First-principles data

| Compound | Space group | Method | Result |
|---|---|---|---|
| ordered Cd0.8Zn0.2Te | R3m | r2SCAN + SOC | hole-band spin splitting 0.00 meV; magnitude of the conduction-band spin splitting 0.00 meV; CB spin-splitting coefficient α 0.13 eV Å |
| Hf3GeO8 | P-43m | r2SCAN + SOC | hole-band spin splitting 1 meV; magnitude of the conduction-band spin splitting 2 meV |
| KAlF4 | P2_1/m | r2SCAN + SOC | hole-band spin splitting 0.00 meV; linear spin-splitting coefficient for holes 0.00 eV Å; magnitude of the conduction-band spin splitting 0.00 meV; CB spin-splitting coefficient α 0.00 eV Å |
| LiAlPo2 | I-42d | r2SCAN + SOC | hole-band spin splitting 6 meV; linear spin-splitting coefficient for holes 0.30 eV Å; magnitude of the conduction-band spin splitting 1 meV; CB spin-splitting coefficient α 0.11 eV Å |
| CaPa2S6 | P-31m | r2SCAN + SOC | hole-band spin splitting 0.00 meV; linear spin-splitting coefficient for holes 0.00 eV Å; magnitude of the conduction-band spin splitting 0.00 meV; CB spin-splitting coefficient α 0.00 eV Å |
| K3WO(SH)S3 | Pmn21 | r2SCAN + SOC | hole-band spin splitting 0.00 meV; magnitude of the conduction-band spin splitting 7 meV; CB spin-splitting coefficient α 0.06 eV Å |
| Sr2(O2)F2 | C2/m | r2SCAN + SOC | hole-band spin splitting 0.00 meV; linear spin-splitting coefficient for holes 0.00 eV Å; magnitude of the conduction-band spin splitting 0.00 meV; CB spin-splitting coefficient α 0.00 eV Å |
| Sr2PdTiO6 | P21/c | r2SCAN + SOC | hole-band spin splitting 0.00 meV; linear spin-splitting coefficient for holes 0.00 eV Å; magnitude of the conduction-band spin splitting 0.00 meV; CB spin-splitting coefficient α 0.00 eV Å |
| AgReO2F4 | P-42_1m | r2SCAN + SOC | hole-band spin splitting 9 meV; linear spin-splitting coefficient for holes 0.09 eV Å; magnitude of the conduction-band spin splitting 42 meV |
| Ba4P3 | Pbam | r2SCAN + SOC | hole-band spin splitting 0.00 meV; linear spin-splitting coefficient for holes 0.00 eV Å; magnitude of the conduction-band spin splitting 0.00 meV; CB spin-splitting coefficient α 0.00 eV Å |
| NaY(CN2)2 | Pbcn | r2SCAN + SOC | hole-band spin splitting 0.00 meV; linear spin-splitting coefficient for holes 0.00 eV Å; magnitude of the conduction-band spin splitting 0.00 meV; CB spin-splitting coefficient α 0.00 eV Å |
| Ba2PdZrO6 | Fm-3m | r2SCAN + SOC | hole-band spin splitting 0.00 meV; linear spin-splitting coefficient for holes 0.00 eV Å; magnitude of the conduction-band spin splitting 0.00 meV; CB spin-splitting coefficient α 0.00 eV Å |
| KAgCdSe2 | Cmme | r2SCAN + SOC | hole-band spin splitting 0.00 meV; linear spin-splitting coefficient for holes 0.00 eV Å; magnitude of the conduction-band spin splitting 0.00 meV; CB spin-splitting coefficient α 0.00 eV Å |
| Sn(BF4)2 | C2/m | r2SCAN + SOC | hole-band spin splitting 0.00 meV; linear spin-splitting coefficient for holes 0.00 eV Å; magnitude of the conduction-band spin splitting 0.00 meV; CB spin-splitting coefficient α 0.00 eV Å |
| C6H2F4 | C2/c | r2SCAN + SOC | hole-band spin splitting 0.00 meV; linear spin-splitting coefficient for holes 0.00 eV Å; magnitude of the conduction-band spin splitting 0.00 meV; CB spin-splitting coefficient α 0.00 eV Å |
| LiC5H3O2N4·2H2O | P1 | r2SCAN + SOC | hole-band spin splitting 0.00 meV; magnitude of the conduction-band spin splitting 0.00 meV |
| Ac2NI2Cl | Ibam | r2SCAN + SOC | hole-band spin splitting 0.00 meV; linear spin-splitting coefficient for holes 0.00 eV Å; magnitude of the conduction-band spin splitting 0.00 meV; CB spin-splitting coefficient α 0.00 eV Å |
| LiSbTe3O12 | P2 | r2SCAN + SOC | hole-band spin splitting 0.00 meV; magnitude of the conduction-band spin splitting 0.00 meV |
| KNaTl2O2 | Cm | r2SCAN + SOC | hole-band spin splitting 6 meV; magnitude of the conduction-band spin splitting 1 meV |
| LiRa2AtO6 | Fm-3m | r2SCAN + SOC | hole-band spin splitting 0.00 meV; linear spin-splitting coefficient for holes 0.00 eV Å; magnitude of the conduction-band spin splitting 0.00 meV; CB spin-splitting coefficient α 0.00 eV Å |
| C13H11ClN2O7 | P-1 | r2SCAN + SOC | hole-band spin splitting 0.00 meV; linear spin-splitting coefficient for holes 0.00 eV Å; magnitude of the conduction-band spin splitting 0.00 meV; CB spin-splitting coefficient α 0.00 eV Å |
| C10H19Br2N3 | P2_1 | r2SCAN + SOC | hole-band spin splitting 56 meV; magnitude of the conduction-band spin splitting 0.00 meV |
| SrGeN2 | Pbca | r2SCAN + SOC | hole-band spin splitting 0.00 meV; linear spin-splitting coefficient for holes 0.00 eV Å; magnitude of the conduction-band spin splitting 0.00 meV; CB spin-splitting coefficient α 0.00 eV Å |
| Na3LaBi2S6 | C2/m | r2SCAN + SOC | hole-band spin splitting 0.00 meV; linear spin-splitting coefficient for holes 0.00 eV Å; magnitude of the conduction-band spin splitting 0.00 meV; CB spin-splitting coefficient α 0.00 eV Å |